Calculated properties

DFT (r2SCAN) run on interstitial N solute at the asymmetric 52.2° Σ75 (3 -4 0)/(2 -11 10) boundary in fcc Cu, site ranked 82 of 90 by stability with a machine-learned interatomic potential (1 = most stable), 1.04 solute atoms/nm² (remark: not checked against measurements) finished: solute energy relative to that at its most favourable site in bulk Cu (negative values indicate a segregation tendency) = -0.07 eV
hybrid DFT (HSE06) run on vacancy of Sn beside a vacancy of S in free-standing monolayer 1T-SnS2 (remark: one charge is never the lowest in HSE06 (negative U); such values missed their lab check) finished: (+2/+1) level relative to the valence band maximum = 1.14 eV, (+2/+1) level's depth below the conduction band minimum = 1.38 eV, defect level ε(+2/+1) with respect to the vacuum level = -6.30 eV, (+1/0) level relative to the valence band maximum = 1.06 eV, (+1/0) level's depth below the conduction band minimum = 1.46 eV, defect level ε(+1/0) with respect to the vacuum level = -6.38 eV